Computed values

polar orthorhombic (Pca21) HfO2 with Si on 6.25% of the cation sites and Sn on 6.25% of the cation sites, stress-free, one quasi-random Hf28Si2Sn2O64 cell / r²SCAN+rVV10 (remark: the polar phase is strongly distorted) / average Bader charge of Si: 3.30 e / average Bader charge of Hf: 2.73 e / average Bader charge of Sn: 2.61 e / average Bader charge of O: -1.38 e